formula	space group	case	theory	remark	result
reaction ScI3* + Al* → ScI2* + AlI* on Al/Sc-terminated Al3Sc(111) precovered with 16.4 Al per nm²	-	surface cell area 1.16 nm²	optB88-vdW//rev-vdW-DF2	the same calculation in rev-vdW-DF2 missed its lab check on clean surfaces' barriers; the surface itself rearranges	coverage-induced shift of the transition-state energy from its clean-surface value, both relative to the gas phase 0.04 eV
monoclinic ZrO2	P2_1/c	defect pair of interstitial H and Mg incorporated on the Zr sublattice (H_i–Mg_Zr), charge 0, spin 1/2, about C1 symmetry, nucleus: O with 2 Zr at 2.08 to 2.12 Å and 1 O at 2.35 Å, with the most spin	DD-PBE0 on HSE06 geometries	this charge is never the stable one	isotropic hyperfine parameter a for ¹⁷O -40.1 MHz; ¹⁷O dipolar hyperfine coupling T (A∥ = a_iso + 2T) -107 MHz; ¹⁷O nuclear quadrupole coupling e²Qq/h -12.3 MHz; Voronoi spin population of the atom 0.699 electrons
the reaction SiH3I* → SiH3* + I* on Si-terminated Mo5Si3(110)	-	-	optB88-vdW//rev-vdW-DF2	the same calculation in rev-vdW-DF2 missed its lab check; it probably has a faster way to split; only an estimate, as no saddle converged	activation energy from the adsorbed reactant 0.33 eV; apparent activation energy relative to the gas-phase reactant -0.97 eV
a Si vacancy near the interface of SiO2 on Si0.75Ge0.25(110) strained to Si	-	8.7 Å into the Si0.75Ge0.25 from interface 1, at a site bonded to 4 Si	HSE06	one site in one model; a nearby site is lower; a lower state of another sort isn't counted; this method missed its lab check	effective Hubbard correlation energy U of the defect at charge -1 0.06 eV
1.5 nm⁻² HCl adsorbed on β-Si3N4(10-10) with 4.5 nm⁻² NH2 and 4.5 nm⁻² NH	-	1.32 nm² surface cell	r2SCAN+rVV10	from a provisional projection	mean ICOHP for H-N pairs where the added H binds to 1 N -8.59 eV; ICOBI-derived mean bond order of H–N bonds formed by added H having 1 N in the first coordination shell 0.78
Pd2Al3	P-3m1	free-standing (11-20) slab, 0.42 nm thick,, number of atomic layers: 2, T: 300 K, transport axis: [0001]	r2SCAN	not checked against measurements	width-normalized ballistic conductance 5.41 G₀/nm; ballistic conductance per unit area 0.993 ×10¹⁵ S/m²; Sharvin conductance per unit area relative to the bulk value 2.29; (σ/τ)/(σ/τ)_bulk at equal constant τ 1.47
WCl5 on clean AlN(10-10)	-	coverage 1.08 per nm², reacted: split into WCl4 (on Al and N) and Cl (on Al), 1 W-Cl bond opened	rev-vdW-DF2//r2SCAN+rVV10	not checked against measurements; other products may be lower	ΔE_ads, reactive, from the gas phase (exothermic < 0) -5.92 eV
zinc-blende BN	-	vacancy-mediated Be diffusion on the B sublattice, path: the lowest for long-range travel, charge -4	HSE06	the pair may not be bound; not checked against measurements	barrier height for migration 3.55 eV; migration volume (positive if pressure raises the barrier) 0.8 Å³; dE_m/dε for in-plane biaxial strain, (001) plane (ε > 0 in tension, min. over orientations) -145 meV/%; maximum ∂Em/∂ε_biax over orientations, (001) plane, tensile strain positive 134 meV/%; (∂Em/∂ε)_min over orientations, uniaxial stress along [110], tension positive -98 meV/%; max. dE_m/dε over orientations (uniaxial stress ∥ [110], tensile ε > 0) 77 meV/%
SiHCl3 on nickel-terminated δ-Ni2Si(100) (axes b < a < c) with a pre-existing PF3 coverage of 2.9 per nm²	-	surface cell area 1.05 nm²	rev-vdW-DF2	this method missed its lab check on clean surfaces; the layer rearranges into a higher form than its reference, and a lower one may exist; an adsorbed state may be short-lived; it may split as it lands	adsorption energy E_ads (negative = bound) -1.23 eV; change in adsorption energy relative to the clean surface (positive = weaker binding) 0.34 eV
gaseous SbCl2(NiPr2)	-	name: dichloro(diisopropylamido)antimony	ωB97X-D3(BJ)	-	ZPE 5.406 eV
HfSiO4	I4_1/amd	defect pair of La incorporated on the Hf sublattice and F incorporated on the O sublattice (La_Hf–F_O), charge -1, spin 1/2, about Cs symmetry, nucleus: O with 1 Si at 1.64 Å and 2 Hf at 2.12 to 2.17 Å, 2.88 Å from the atom with the most spin	HSE06	this charge is never the stable one	isotropic hyperfine parameter a for ¹⁷O -65.7 MHz; ¹⁷O dipolar hyperfine coupling T (A∥ = a_iso + 2T) -7.64 MHz; ¹⁷O nuclear quadrupole coupling e²Qq/h -2.70 MHz; quadrupole asymmetry parameter 0.74; Voronoi spin population of the atom 0.068 electrons; integrated s spin density inside the atomic PAW sphere 0.007 electrons
InGaZnO4	P2/m	W on In's site next to Zn on Ga's site, Ga and Zn ordered in rows, charge +1, spin 1/2, on the In site with 6 O at a mean 2.19 Å, about C1 symmetry, nucleus: W with 6 O at 1.87 to 2.07 Å, part of the defect and with the most spin	HSE06	transition-metal guests' couplings missed their lab check; the orbital term is left out, and may be large; the isotropic part lacks core polarization; in a test radical the isotropic part was over 25% off the all-electron value	dipolar hyperfine constant T(¹⁸³W) (A∥ = A_iso + 2T) -34.3 MHz
CuAu-I ordered InGaAs2	P-4m2	defect pair of an As vacancy defect and Si incorporated on the Ga sublattice (Vac_As–Si_Ga), In and Ga in alternate (001) planes (the real alloy is mostly random), charge 0, atom: As with 1 Si at 2.47 Å, 1 Ga at 2.49 Å and 2 In at 2.63 to 2.64 Å, 2.5 Å from the defect	HSE06 ΔSCF on r2SCAN geometries	such values missed their lab check; one k-point can split like atoms by about 0.3 eV	As 3d core-level shift (CLS) referenced to the ideal bulk crystal 0.04 eV
Sn-alloyed polar Pca2₁ HfO2 with Sn on 6.25% of cation sites	-	Hf30Sn2O64 SQS supercell, one configuration, matched to the polar phase's (001) plane at 0% biaxial strain, own lowest-energy orientation	r2SCAN+rVV10	-	average Bader charge of Sn 2.60 e; average Bader charge of Hf 2.73 e; average Bader charge of O -1.36 e
cation-terminated In0.5Ga0.5As(001) capped with Al2O3	-	O atom (bonded to 1 Si at 1.70 Å, 1 Al at 1.88 Å and 1 In at 2.36 Å; bonded to the added Si; 0.4 Å into the amorphous Al2O3 from the interface) at a Ga dangling bond (backed by two As and one O) with Si in place of the Ga (charge 0; 0.2 Å into the In0.5Ga0.5As from the interface) in a stack	HSE06 ΔSCF	atoms' shifts narrowly missed their lab check; one small model of the interface; the alloy is an ordered stand-in	O 1s BE shift vs. the same atom without the defect 0.54 eV
bare (111)-oriented copper surface	-	O atom (in C10H14CuO4; bonded to C, and to Cu of the surface; one of 2 alike) of the adsorbed product of the step Cu(acac)2 → Cu(acac)* + acac*, surface coverage 1.14 nm⁻²	r2SCAN on r2SCAN+rVV10 geometries	the product may have lower forms	ground-state Bader charge of O -1.21 e; O Bader charge (core-hole state, incl. hole charge) -0.76 e; Bader electrons gained by the adsorbate upon core-hole creation (overestimates the charge transfer) 0.62